First-principles data

rev-vdW-DF2 predicts that H₂ adsorbed on the (111) face of iridium already covered with 1.2 cyclopentadienyl ligands per square nanometer (1.61 nm² cell) has a r(H–H) within the adsorbate of 0.76 Å.

rev-vdW-DF2 gives H₂ adsorbed on the Rh(100) surface (remark: some starts fell apart, so it may be short-lived) a r(H–H) within the adsorbate of 0.76 Å.